DFT results

According to transition-state theory on HSE06-D3(BJ)//r2SCAN+rVV10, the reaction O-[C3H9Si]* + MoO2Cl2 → O-MoOCl2(O[C3H9Si])* at a full inhibitor layer of (diethylamino)trimethylsilane (bound by SiMe3(NEt2) + H* → SiC3H9* + C4H11N; 2.7 per nm²) on a-Al$_{2}$O$_{3}$ (7.2 OH/nm²) (A = 1.11 nm², P = 10 Pa) (remark: not checked against measurements; one patch of a glass that a learned potential made; the slab has a lower form; with estimated vibrations) has a log k (base 10, k in s⁻¹) for the surface reaction from the adsorbed state at 400 °C of 1.8.
At the transition-state theory on HSE06-D3(BJ)//r2SCAN+rVV10 level, the reaction [CH3O3S]* + MoO2Cl2 → Cl* + [CH3O3S]MoO2Cl at a full inhibitor layer of methanesulfonic acid (bound by MeSO3H + NH2* → CH3SO3* + NH3; 3.4 per nm²), less one molecule per cell, on a-Si$_{3}$N$_{4}$ with an areal density of 4.3 per nm² for NH$_{2}$ and 4.3 per nm² for NH (A = 1.16 nm², P = 10 Pa) (remark: not checked against measurements; its edge-sharing tetrahedra may be unusually reactive; one patch of a glass that a learned potential made; the slab has a lower form; with estimated vibrations) shows a log k (base 10, k in s⁻¹) for the surface reaction from the adsorbed state at 400 °C of -4.9.
According to transition-state theory on optB88-vdW//r2SCAN+rVV10, the reaction MoOCl4 → MoCl4* + O* on bare Co(0001) (0.84 nm² cell, gas at 10 Pa) (remark: r2SCAN+rVV10 missed its lab check on sticking probabilities; other bonds change too; the adsorbed molecule has a nearly broken bond; the path was followed in a higher electronic state; with estimated vibrations) has a log k (base 10, k in s⁻¹) for the surface reaction from the adsorbed state at 250 °C of 6.1.
According to transition-state theory on HSE06-D3(BJ)//r2SCAN+rVV10, the reaction Ru(acac)2(CO)2 → Ru(acac)2(CO)* + CO (Ru(acac)2(CO)2 = bis(acetylacetonato)dicarbonylruthenium) at a full inhibitor layer of bis(dimethylamino)dimethylsilane (bound by SiMe2(NMe2)2 + H* → SiC4H12N* + C2H7N; 2.1 per nm²), less one molecule per cell, on a-SiO$_{2}$ (4.1 OH/nm²) (A = 1.45 nm², P = 10 Pa) (remark: not checked against measurements; an unconfirmed saddle; one patch of a glass that a learned potential made; the reference layer relaxed to a lower form; the slab has a lower form; with estimated vibrations) has a log k (base 10, k in s⁻¹) for the surface reaction from the adsorbed state at 250 °C of -10.7.
According to transition-state theory on HSE06-D3(BJ)//r2SCAN+rVV10, the reaction Hf(NEtMe)4 → HfC12H32N4(H)* (in which the surface's O-H bond parts, with what it took from the surface in brackets; Hf(NEtMe)4 = tetrakis(ethylmethylamido)hafnium) at a full inhibitor layer of acetylacetone (enol) (bound by Hacac + OH* → C5H7O2* + H2O; 3.3 per nm²), less one molecule per cell, on a-HfO$_{2}$ (6.7 OH/nm²) (A = 1.19 nm², P = 10 Pa) (remark: not checked against measurements; crowded by its periodic images; one patch of a glass that a learned potential made; with estimated vibrations) has a log k (base 10, k in s⁻¹) for the surface reaction from the adsorbed state at 250 °C of -1.3.
According to transition-state theory on optB88-vdW//r2SCAN+rVV10, the reaction [C2H3O2]* + HfCp2Cl2 → Cl* + [C2H3O2]Hf(C5H5)2Cl* (HfCp2Cl2 = dichlorobis(cyclopentadienyl)hafnium) at a full inhibitor layer of acetic acid (bound by AcOH → C2H3O2* + ½ H2; 7.6 per nm²), less one molecule per cell, on bare (0001) face of ruthenium (A = 1.57 nm², P = 10 Pa) (remark: not checked against measurements; from a constrained structure, not a true saddle; with estimated vibrations) has a log k (base 10, k in s⁻¹) for the surface reaction from the adsorbed state at 250 °C of -6.7.
According to transition-state theory on rev-vdW-DF2//r2SCAN+rVV10, the reaction C6H11* + H2O → C6H12O + H* at a full inhibitor layer of 3-hexyne (bound by hexyne + H* → C6H11*; 3.0 per nm²) on hydroxylated ($\bar{1}$11) surface of monoclinic ZrO$_{2}$, with 4.5 bridging OH groups per nm² (A = 1.33 nm², P = 10 Pa) (remark: r2SCAN+rVV10 missed its lab check on layers' densities and losses; a higher saddle may lie on the way; with estimated vibrations) has a log k (base 10, k in s⁻¹) for the surface reaction from the adsorbed state at 250 °C of -12.0.
According to transition-state theory on rev-vdW-DF2//r2SCAN+rVV10, the reaction [C5HF6O2]* + MoO2Cl2 → Cl* + [C5HF6O2]MoO2Cl* at a full inhibitor layer of hexafluoroacetylacetone (enol) (bound by Hhfac → C5HO2F6* + ½ H2; 2.8 per nm²) on clean (100) surface of TiN (A = 1.78 nm², P = 10 Pa) (remark: not checked against measurements; its electronic state is in doubt; with estimated vibrations) has a log k (base 10, k in s⁻¹) for the surface reaction from the adsorbed state at 400 °C of -9.4.